First-principles data

Within ωB97M-V//ωB97X-D3(BJ), the gas-phase dissociation InMe3(NMe3)⁺ → InMe2(NMe3) + CH3⁺ (remark: not checked against measurements) is found to have a 0 K dissociation energy of 5.23 eV.
Within vdW-DF2, H2O2 adsorbed on the clean Ir(111) surface (molecular adsorption, coverage 0.98 nm⁻²) (remark: the same calculation in r2SCAN+rVV10 missed its lab check; at best metastable, as a reacted form is lower in r2SCAN+rVV10) is found to have an E_ad (negative values indicate attraction to the surface) of -0.43 eV.
the gas-phase reaction Ti(N(CH3)2)4 + cyclo[NHSiH2NHSiH2] → Ti(cyclo[NSiH2NHSiH2])(N(CH3)2)3 + HN(CH3)2 (second reactant: a molecular model of a silazane ring of two Si; surface modeled: silicon nitride) was studied in PW6B95-D3(BJ)//ωB97X-D3(BJ) (remark: not checked against measurements; a structure keeps a stray imaginary mode), where its H(products) − H(reactants) at 298 K equals -30.4 kJ/mol.
An In atom (bonded to 5 O at 2.09 to 2.21 Å; 2.5 Å from the defect's centre; 3.7 Å into the amorphous InGaZnO4 from the interface) at interstitial H (charge +1; 5.8 Å into the amorphous InGaZnO4 from the interface) in a stack of amorphous HfO2 on amorphous InGaZnO4 was studied in r2SCAN ΔSCF on HSE06 geometries (remark: atoms' shifts narrowly missed their lab check; one small model of the interface; includes a wider rearrangement of the stack), where its In 3d CLS vs. mean BE inside defect-free a-InGaZnO4 equals 0.40 eV.
Within LAK on r2SCAN geometries, an O atom (bonded to 2 In and 2 Zn; 3.16 Å from the defect) at an O vacancy (charge 0; the missing O was bonded to 3 In and 1 Zn; nearest metals In at 1.5 Å, In at 2.0 Å, In at 2.4 Å, Zn at 2.5 Å and Zn at 3.1 Å) in amorphous InGaZnO4 (remark: such values missed their lab check; a learned potential made the glass) is found to have a C_Q(¹⁷O) of 3.57 MHz.
Within r2SCAN+rVV10, a freestanding HfO2 membrane with (011) faces and 8 cation layers, derived from the polar oIII polymorph (Pca2_1) (polar c axis, coverage of 1 NH3 per 37 Å² on each face) (remark: not checked against measurements; it may have no barrier to the lower form; only metastable) is found to have a mean length of the bonds from OH to its 2 coordinating metal ions at the negative polar termination of 2.19 Å and an average net Bader charge of 2-fold cation-coordinated OH at the negative polar surface of -0.70 e.
The reaction Ru(tmm)(CO)3 → Ru(tmm)(CO)2* + CO (Ru(tmm)(CO)3 = tricarbonyl(trimethylenemethane)ruthenium) on (3 NH2 + 1 NH3) per 4 top Al atoms on AlN(0001) (1.00 nm² of surface per supercell) was studied in rev-vdW-DF2//r2SCAN+rVV10 (remark: not checked against measurements; the polar slab has an unscreened field), where its reaction energy with the products still adsorbed, referenced to the separated reactants equals 0.70 eV, its reaction energy from the separated reactants to the separated products equals 0.86 eV and its energy of desorption of the volatile product equals 0.16 eV.
Within DFT-LDA, an AbbA BaC-stacked antiparallel heterobilayer of PtSe2 on GaSe (registry given bottom first, anions in caps, strained to a shared lattice constant a) (remark: not checked against measurements) is found to have a valence band edge E_v relative to the vacuum above the top surface of -5.586 eV and a CBM vs. vacuum (top surface) of -4.508 eV.
the gas-phase insertion Ru(CH3)Cp(CO)2 + SiH2 → Ru(SiH2CH3)Cp(CO)2 was studied in PW6B95-D3(BJ)//ωB97X-D3(BJ) (remark: the same calculation in ωB97M-V missed its lab check on transition metals' reaction enthalpies), where its H(products) − H(reactants) at 298 K equals -356.9 kJ/mol.
the fragmentation of adsorbed SiHCH2CHCH2 into CH2CHCH2 and SiH adspecies on Si-terminated CoSi2(111) was studied in rev-vdW-DF2, where its TS C···Si distance (bond cleavage) equals 2.68 Å, its magnitude of the TS imaginary frequency with the slab atoms held fixed equals 193 cm⁻¹, its net Bader charge of the adsorbate at the transition state equals -0.25 e and its zero-point vibrational energy correction to the forward reaction barrier equals -0.01 eV.
Within ωB97M-V//r2SCAN+rVV10 with a CCSD(T) cluster correction, the reaction SiH4(g) + H* → SiH3* + H2(g) (exchange with a surface group; the molecule's Si atom gives one of its own H atoms to the leaving group, and takes the surface's) at a surface Si atom on 4H-SiC(0001) covered with H (slab model with a 0.98 nm² lateral cell) (remark: not checked against measurements; the saddle covers only part of the step) is found to have an activation energy from the adsorbed state of 2.57 eV, an apparent barrier referenced to separated reactants of 2.40 eV, a reverse activation energy from the adsorbed products of 0.51 eV and a ΔE‡_overall, largest rise from any state to a subsequent one, desorption step included of 2.57 eV.
Within HSE06 on r2SCAN geometries, an O atom (bonded to 3 In; 3.51 Å from the defect) at interstitial H (charge -1; as H on metal; nearest metals In at 1.8 Å, In at 2.2 Å, In at 2.8 Å, In at 3.4 Å and In at 3.5 Å) in amorphous In2O3 (remark: such values missed their lab check; a learned potential made the glass; usually not the lowest form at this charge) is found to have a C_Q(¹⁷O) of 5.53 MHz.
Ir(Me-amd)(CO)2 adsorbed on Al/Ir-terminated IrAl(110) (Me-amd: N,N'-dimethylacetamidinate) was studied in RPBE//rev-vdW-DF2 (remark: the same calculation in rev-vdW-DF2 missed its lab check), where its adsorption energy, with more negative values meaning stronger binding equals -0.93 eV and its formation energy with Ir(s), CH4(g), NH3(g), H2O(g) and H2(g) as reference species equals 8.76 eV.
Fe substituting for B in cubic BAs (charge 0, 1 unpaired e⁻, defect conc. 1E20/cm³) was studied in PBEsol (partly with r2SCAN force constants) + T-matrix and Boltzmann transport (remark: the same calculation in r2SCAN missed its lab check; leaves out scattering by the defect's spin or reorientation; rough, as its spin state depends on the k-points), where its lattice thermal conductivity reduction at room temperature equals 93 % and its Δ(1/κ) at room temperature equals 11 m K/kW.
Within ωB97M-V//ωB97X-D3(BJ), gaseous Zn(acac)2 (name: bis(acetylacetonato)zinc) is found to have a positive-ion energy change on relaxing from the neutral's geometry of -0.44 eV.
the gas-phase reaction BCl2(NCO)⁻ → BCl(NCO) + Cl⁻ was studied in ωB97M-V//ωB97X-D3(BJ) (remark: not checked against measurements), where its 0 K dissociation energy equals 2.02 eV.